Simulation summary

CaMg₄Ir (Pmma)
functional: r2SCAN
mean density of states in a window of roughly ±0.4 eV centred on EF: 0.476 states/eV per atom

CaPdAlSi₂(100) slab (I4̄m2), 4.1 Å thick layer
functional: LDA
mean density of states in a window of roughly ±0.2 eV centred on EF: 0.286 states/eV per atom

VTa2C2 (Immm)
functional: r2SCAN
calculated band gap: 0.00 eV

stannite copper cadmium germanium selenide, N substitutional on Se (N_Se), 1/16 substitution
functional: r2SCAN+SOC
remark: doubtful: it includes the strain energy of another functional's geometry
substitution energy: 2.09 eV

Mg₂OsRuO₈ (P2)
functional: r2SCAN
remark: doubtful
mean bond length at the Ru site for 6-fold coordination: 1.953 Å
mean bond length at the Os site for 6-fold coordination: 1.900 Å

YAgS₂ (P3m1), Zn substitutional on Ag (Zn_Ag), 1/9 substitution
functional: HSE06
calculated largest Eg near the Fermi energy: 3.103 eV
calculated energy gap between occupied and unoccupied states: 0.000 eV

AuSb3Se3 (P21/m)
functional: r2SCAN
mean density of states in a window of roughly ±0.4 eV centred on EF: 0.323 states/eV per atom

Mg₂Au₄Sn (C2/m), Ga substitutional on Au (Ga_Au) (next to 8 Au and 6 Mg), 1/24 substitution
functional: PET-OMAD-S (machine-learned potential)
substitution energy: -0.22 eV

V₆MnCo (P4/mmm), neutral Mn antisite on the Co site (Mn_Co), 32-atom host supercell, chemical potentials taken from the elemental phases
functional: PBEsol
ΔEf: -0.19 eV

Si₇GeSn₆ (Imm2), neutral Sn monovacancy (V_Sn) (site 2 of 6), cell size N_atoms = 28
functional: r2SCAN+SOC
calculated energy gap between occupied and unoccupied states: 0.000 eV

YbPdZn(001) slab (Pnma), 11.7 Å thick layer
functional: r2SCAN
E_vac − EF: 2.84 eV

Ta₂W₃S₈Se₂ (Cm), 2D slab, number of layers: 1
functional: rVV10
calculated band gap: 0.21 eV

Ba2MgAu4Ge3 (C222), As substituting for Ge (5-fold site), 1 in 9
functional: r2SCAN
substitution energy: -0.45 eV

Ti₃Zn₂O (P4₁32), Al substitutional on Zn (Al_Zn), 1/8 substitution
functional: MACE-MPA-0 (machine-learned potential)
substitution energy: -0.46 eV

U₂Co₂In (P4/mbm), Zn substitutional on In (Zn_In), with 25% zinc
functional: HSE06
mean density of states in a window of roughly ±0.4 eV centred on EF: 0.722 states/eV per atom

Bi2Ge2O7 (C2/m)
functional: M06
calculated band gap: 3.82 eV